Q: What does r2SCAN, Reuss's bound at 300 K give for YHf2N3 (P-3m1)?
A: The r2SCAN-calculated K_Reuss at 300 K is 231.7 GPa.

Task: estimate the r2SCAN, Reuss's bound at 300 K result for cubic Hf4BN3 (Pm-3m).
Answer: r2SCAN-calculated K_Reuss at 300 K 242.4 GPa

Task: estimate the r2SCAN, Reuss's bound at 300 K result for tetragonal MgGaAlO4 (P4122).
Answer: r2SCAN-calculated K_Reuss at 300 K 197.9 GPa

Q: What does r2SCAN, Reuss's bound at 300 K give for Y3In2Ga3O12 garnet?
A: The r2SCAN-calculated K_Reuss at 300 K is 155.5 GPa.

Q: What does r2SCAN, Reuss's bound at 300 K give for orthorhombic ScPtAl (Pnma)?
A: The r2SCAN-calculated K_Reuss at 300 K is 128.8 GPa.

Task: estimate the r2SCAN, Reuss's bound at 300 K result for GdNiIn5 (P4/mmm).
Answer: r2SCAN-calculated K_Reuss at 300 K 65.6 GPa

Q: What does r2SCAN, Reuss's bound at 300 K give for monoclinic Sr2InTaO6 (P21/c)?
A: The r2SCAN-calculated K_Reuss at 300 K is 154.9 GPa.

Q: What does r2SCAN, Reuss's bound at 300 K give for C40 NbGe2?
A: The r2SCAN-calculated K_Reuss at 300 K is 147.0 GPa.

Q: What does r2SCAN, Reuss's bound at 300 K give for TiZn3Ga3 (R-3m)?
A: The r2SCAN-calculated K_Reuss at 300 K is 85.0 GPa.

Task: estimate the r2SCAN, Reuss's bound at 300 K result for monoclinic Ga3AlN4 (Pm).
Answer: r2SCAN-calculated K_Reuss at 300 K 194.8 GPa

Q: What does r2SCAN, Reuss's bound at 300 K give for La6UO12 (R-3)?
A: The r2SCAN-calculated K_Reuss at 300 K is 122.1 GPa.

Task: estimate the r2SCAN, Reuss's bound at 300 K result for Mg4Nb2O9 (P-3c1).
Answer: r2SCAN-calculated K_Reuss at 300 K 152.4 GPa